DFT results

Formula, Symmetry, Case, lab value, Functional, Remark, Result
Hf3Zr3Mo4N6S8Br6, P3, -, -, DFT-HSE06, -, computed smallest valence-to-conduction band separation at the same k-point 2.05 eV
Ag1 S2 Sm1, Pnma, -, -, DFT-r2SCAN, -, volume per atom 23.9 Å³ per atom
CaMgAlPN4, I-4, -, -, DFT-r2SCAN, -, formation enthalpy -1.28 eV per atom
Cu1 N2 O6 (02-21), R-3, -, -, r²SCAN+U+rVV10, -, surface energy per unit area 0.18 J/m2
Ga1 O3 Pr1, R-3c, -, -, DFT-HSE06, -, formation enthalpy -2.73 eV per atom
Cd2 Ge1 P4 Sn1, I-4, hydrogen interstitial, -, DFT-r2SCAN, may include the filling of a band, binding energy Eb of one inserted H atom -1.42 eV
Al4 Cu3 Ga7 H12 N4 Se16 Te2 (100), C2, -, -, r²SCAN+rVV10, -, surface energy per unit area 0.23 J/m2
Mn4 N5 Sc1 (010), Immm, -, -, DFT-PBEsol, -, workfunction 3.62 eV
La2 O6 Te1, P321, -, -, "G0W0 from r²SCAN, before the exciton", -, one-shot GW bandgap before subtracting the exciton binding energy 5.55 eV
Be3ScN3, P63/mmc, -, -, DFT-HSE06, -, computed energy band gap 2.45 eV
Si2 Tc1 Ti2, P4/mbm, -, -, DFT-r2SCAN, -, modulus of rigidity 117 GPa; Young's modulus 290 GPa
Mn1 O2, Pbca, -, "Mn1 O2 (pyrolusite, P42/mnm): density 5 g/cm³ (specific gravity); Mn1 O2 (tetragonal, P42/mnm): cohesive energy 4.4716 eV per atom (0 K)", DFT-r2SCAN, -, crystallographic density Dx 5.04 g/cm^3; energy above the lowest-energy combination of other phases 41 meV/atom; cohesion energy 4.94 eV per atom
O4 Sn1 Sr2, Pbam, -, -, r²SCAN+rVV10, -, volume per atom 14.7 Å³ per atom
Bi3 Cu1 O5 (21-3), P21/m, -, -, r²SCAN+U+rVV10, perhaps lowered by a distortion, surface energy per unit area 0.38 J/m2
V1 Zn4 Zr1, P63mc, -, -, DFT-r2SCAN, -, incompressibility 117 GPa
Y6Nb21C26, Fm-3m, -, -, DFT-r2SCAN, -, volume per atom 12.2 Å³ per atom